Formula, Symmetry, Theory, Remark, Magnetic moment per atom [μB/atom]
In3Mg, #221, r2SCAN meta-GGA, -, 0.00
ordered FeGa0.25Al0.75, #139, r2SCAN meta-GGA, -, 0.00
barium gallate, #173, r2SCAN meta-GGA, -, 0.00
WMgYNaO6, #4, r2SCAN meta-GGA, -, 0.00
Hf4AlN3, #194, DFT (PBEsol), -, 0.00
NiIn31Te16S32, Cm, r²SCAN+rVV10, the magnetic order is undecided, 0.04
Co7ZnB16O32, #5, r²SCAN+U, -, 0.05
Sc4IrPt2, R-3m, r2SCAN meta-GGA, -, 0.00
MoY2O6, #19, r2SCAN meta-GGA, -, 0.00
SnPdSc, #190, r²SCAN+rVV10, -, 0.00
Sr6GeO8, #225, r2SCAN meta-GGA, -, 0.00
Ho4Pd10In21, C2/m, r2SCAN meta-GGA, 4f moments left out, 0.00
Si2(CN2)N2, Aea2, r2SCAN meta-GGA, -, 0.00
beta-zirconium nitride chloride, -, r²SCAN+D4, -, 0.00
ThDy2Si4, #71, r2SCAN meta-GGA, 4f moments left out, 0.00
Ta6Ca4O19, #197, r²SCANh, -, 0.00